Calculated properties

Compound & System & Functional & Remark & E$_{TS}$ − E$_{IS}$, with the adsorbed reactant as initial state [eV] \\
\hline
elementary step SiClN(C(CH$_{3}$)(NCH$_{3}$))(CH$_{3}$)* → SiCl* + Me-amd* on the silicon-terminated (111) surface of CoSi$_{2}$ & Me-amd: N,N'-dimethylacetamidinate & optB88-vdW//rev-vdW-DF2 & the same calculation in rev-vdW-DF2 missed its lab check & 1.18 \\
MoSi$_{2}$(10$\bar{1}$1) surface reaction CH$_{2}$CHCHC* → CHCHCHC* + H* (hexagonal crystal structure, Si-terminated slab) & - & rev-vdW-DF2 & this method missed its lab check; the barrier may be too low, as DFT didn't follow the whole path & 0.88 \\